Calculations on TiSi2C3 in P3m1 (biaxially strained by -2.25% in the (0001) plane, cell otherwise fixed) with mBJ yield a theoretical direct band gap of 1.448 eV.

Calculations on Mn7Hg3Sr2O14 in C2/m with r²SCAN yield a largest atomic spin magnetic moment of 3.810 μB.

With PBEsol, we obtain for VNbCSi in R3m a DOS within ~0.2 eV of E_F of 0.896 states/eV per atom and an average band velocity magnitude at E_F of 3.495 10⁵ m/s.

With LDA, we obtain for Sn2Si4C3Ge3 in P3m1 a DOS within ~0.4 eV of E_F of 0.224 states/eV per atom.

With MACE-MPA-0 (machine-learned potential), we obtain for Nb3TaCN3 in R3m a C11 of 321.1 GPa, a C12 of 317.8 GPa, a C13 of 278.7 GPa, a C33 of 381.3 GPa and a C44 of -75.11 GPa.

With MACE-MPA-0 (machine-learned potential), we obtain for a sheet of MoCl3 (+2.4% biaxial strain in its plane) an elastic strain energy of 2.416 meV per atom and a mean in-plane 2D stress (positive = tensile) of 0.423 N/m.

Calculations on rock-salt HfC with PBEsol yield a mean atomic volume of 12.2 A^3/atom.

With PET-OMat-S (machine-learned potential), we obtain for Al2Nb3Ti3C4 in P-3m1 a mean atomic volume of 13.3 A^3/atom.

With MACE-MPA-0 (machine-learned potential), we obtain for ordered Ge0.5Sn0.5S2 in I-4 a mean atomic volume of 27.3 A^3/atom.

With PBE, we obtain for Ti4Ta3VC8 in C2/m (+2.4% uniaxial strain along [001], other dimensions held) an elastic strain energy of 9.047 meV per atom and an axial stress under uniaxial loading (tensile positive) of 12.07 GPa.

Calculations on VBiLi2O6 in P4/m with MACE-MPA-0 (machine-learned potential) yield a minimum optical phonon frequency ω_min at the Γ point (imaginary modes negative) of -469.7 cm^-1.

With PBE, we obtain for NbSiC2 in P63mc an E_form of 0.03 eV per atom.

Calculations on K2WCl6 in Fm-3m with PET-MAD-S 1.6 (machine-learned potential) yield a mean atomic volume of 25.6 A^3/atom.

Calculations on TaTiGe2 in R-3m with MACE-MPA-0 (machine-learned potential) (remark: without LO-TO splitting) yield a top zone-centre optical mode of 249 cm^-1.

With r²SCAN, we obtain for a nanosheet of NiCuO4 (biaxial strain ε_∥ = +1%) a WF of 7.99 eV.

With PBEsol, we obtain for CuPt-ordered Ga0.5Al0.5As in R3m (uniaxial strain ∥ [0001]: +1.2%) a minimum optical phonon frequency ω_min at the Γ point (imaginary modes negative) of 64.27 cm^-1.